According to r²SCAN, the F_O–Vac_Hf complex in monoclinic HfO2 in P21/c, #14 (remark: the host may rearrange around F_O–v_Hf(+2); a lower state of F_O–v_Hf(+2) may be missing; v_Hf(+1) can rearrange into a lower defect; the host may rearrange around v_Hf(+1); a lower state of v_Hf(+1) may be missing) has a binding energy Eb ((F_O-Vac_Hf)•• from F_O• + Vac_Hf•, isolated defects minus complex) of 0.24 eV.